GaMnInF$_6$ in P312 ((0001)-plane biaxial strain: -3%) was studied in PET-OMat-S (machine-learned potential) (remark: without LO-TO splitting), where its highest zone-center phonon equals 474 cm⁻¹.

indium thiobromide (InSBr) in Pmn2$_1$ was studied in rVV10 (remark: without LO-TO splitting), where its highest zone-center phonon equals 287 cm⁻¹.

Mg2Al2Te4Se in P-3m1 (-0.5% uniaxial strain along [1-100]) was studied in HSE06+D3 (remark: without LO-TO splitting), where its highest zone-center phonon equals 421 cm⁻¹.

Within hybrid DFT (HSE06), Ag$_3$AuLa$_2$ in Pmm2 (P = 2 GPa) (remark: without LO-TO splitting) is found to have a highest zone-center phonon of 161 cm⁻¹.